First-principles data

[DD-r2SCANH with spin-orbit coupling] cubic CsY3F10 in Fm-3m: calculated bandgap energy = 12.1 eV
[DFT-HSE06] orthorhombic Ca2ZnTiO5 in Ima2: calculated bandgap energy = 3.5 eV
[DFT-HSE06] orthorhombic SnGeSeS in Pmc2_1: calculated bandgap energy = 0.8 eV
[HSE06+D3] monoclinic Cs3LiAg2TeS2 in P2_1/m: calculated bandgap energy = 2.2 eV
[DFT-HSE06] LuPaZrO6 in C2/c: calculated bandgap energy = 4.8 eV
[DFT-r2SCAN] tetragonal VGeSi in P4/nmm: calculated bandgap energy = 0.0 eV
[B3LYP] triclinic BeCd7Si8As12P4 in P1: calculated bandgap energy = 1.8 eV
[DFT-r2SCAN] monoclinic Li13W15N28 in C2/m: calculated bandgap energy = 0.0 eV
[DFT-HSE06] monoclinic La17GdCu6O36 in C2/m: calculated bandgap energy = 2.4 eV
[DFT-HSE06] monoclinic CuGe7V8O32 in Cm: calculated bandgap energy = 2.7 eV
[r2SCAN+rVV10] tetragonal LiBaGa2AlN4 in P4_2/m: calculated bandgap energy = 2.6 eV
[DFT-HSE06] orthorhombic AgVMoS4 in Cmcm: calculated bandgap energy = 0.8 eV